Calculations on trigonal InSbCl6 (P3) with HSE06 yield a calculated bandgap energy of 3.67 eV.

With HSE06, we obtain for rhombohedral Ba2NCl (R-3m) a calculated bandgap energy of 1.89 eV.

With r2SCAN, we obtain for rhombohedral Pt7Ca3Si2 (R-3m) a calculated bandgap energy of 0.00 eV.

With HSE06, we obtain for monoclinic InAu4Sc (C2/m) a calculated bandgap energy of 0.00 eV.

With HSE06, we obtain for Rb2CeThS4 (P2/m) a calculated bandgap energy of 0.00 eV.

Calculations on monoclinic PuNaRbS3 (P2_1/m) with HSE06 yield a calculated bandgap energy of 1.60 eV.

With HSE06, we obtain for EuYSi4N7 (P63mc) a calculated bandgap energy of 2.78 eV.

Calculations on monoclinic C14H19NO2 (P2_1) with HSE06 yield a calculated bandgap energy of 4.34 eV.

Calculations on cubic N2H8SeBr6 (Fm-3m) with r²SCAN+rVV10 yield a calculated bandgap energy of 1.73 eV.

With HSE06, we obtain for triclinic Cr2Cu3O8 (P-1) a calculated bandgap energy of 1.69 eV.

With HSE06, we obtain for orthorhombic BeGdRbSe3 (Cmcm) a calculated bandgap energy of 2.92 eV.

Calculations on MnPdTe (F-43m) with HSE06 yield a calculated bandgap energy of 0.00 eV.

With HSE06, we obtain for tetragonal Co2CaO4 (I4_1/a) a calculated bandgap energy of 2.94 eV.

With HSE06, we obtain for rhombohedral AgSnS2O8 (R-3) a calculated bandgap energy of 1.11 eV.

Calculations on triclinic WLaSr2O6 (P-1) with HSE06 yield a calculated bandgap energy of 0.54 eV.

With HSE06, we obtain for Ag3SiCl2F6 (C2/m) a calculated bandgap energy of 0.00 eV.